compound & symmetry & theory & conduction-band density-of-states effective mass [m_e] & CB effective density of states at 300 K [per cm³] & energy separation to the next conduction band [eV] & hole eff. mass [m_e] & hole density-of-states effective mass [m_e] & effective density of states in the valence band at 300 K [per cm³] \\
\hline
YCoO3 (yttrium cobalt oxide) & Pnma, orthorhombic & r²SCAN+U & 3.0 & 1.3e+20 & 0.00 & 6.2 & 19 & 2.1e+21 \\